Simulation summary

Task: estimate the PBE+D3(BJ) result for W on the Mo site (WMo) in TaMoSe$_4$ [P$\bar{6}$m2] (under -0.75% of biaxial strain in the (0001) plane, 1 in 4).
Answer: density of states within about 0.4 eV of the Fermi level 0.371 states/eV per atom

Task: estimate the LDA result for Co$_2$NiSi$_6$ [C2/m].
Answer: density of states within about 0.4 eV of the Fermi level 0.255 states/eV per atom

Task: estimate the PBE result for NiAgCu$_2$ [P2$_1$/m].
Answer: density of states within about 0.4 eV of the Fermi level 0.587 states/eV per atom

Task: estimate the AM05 result for FePt$_4$Ni$_3$ [P$\bar{4}$m2].
Answer: density of states within about 0.4 eV of the Fermi level 1.209 states/eV per atom, spin polarisation near the Fermi level -31.76 % and largest spin moment on one atom 2.924 μB

Task: estimate the PBE result for P on the Si site (PSi) (site 1 of 2) in TiSi$_2$TaC$_4$ [P3m1] (25% P).
Answer: density of states within about 0.4 eV of the Fermi level 0.361 states/eV per atom

Task: estimate the PBEsol result for Zn on the Al site (ZnAl) in ThRhAl [P$\bar{6}$2m] (11.1% Zn).
Answer: density of states within about 0.4 eV of the Fermi level 0.675 states/eV per atom

Task: estimate the PBEsol result for a neutral Al-on-In antisite in InAl3C3 [P-6m2] (28-atom cell).
Answer: density of states within about 0.4 eV of the Fermi level 0.233 states/eV per atom

Task: estimate the r2SCAN result for a neutral Al-on-Cu antisite in W2CuAl5 [P4/mmm] (32-atom cell).
Answer: density of states within about 0.4 eV of the Fermi level 0.207 states/eV per atom

Task: estimate the r2SCAN result for a neutral Ti monovacancy (VTi) in TiNbAlC [P$\bar{6}$m2] (32-atom cell).
Answer: density of states within about 0.4 eV of the Fermi level 0.335 states/eV per atom

Task: estimate the LDA result for TaNbS$_3$Se [P3m1] (remark: doubtful).
Answer: density of states within about 0.4 eV of the Fermi level 0.660 states/eV per atom

Q: What does PBEsol give for Ge$_5$Si$_2$C [P3m1]?
A: The density of states within about 0.4 eV of the Fermi level is 0.105 states/eV per atom.

Q: What does vdW-DF-C09 give for Pb on the In site (PbIn) in CaIn$_2$ [Cmcm] (under +1% of biaxial strain in the (10-10) plane, 25% Pb)?
A: The density of states within about 0.4 eV of the Fermi level is 0.400 states/eV per atom.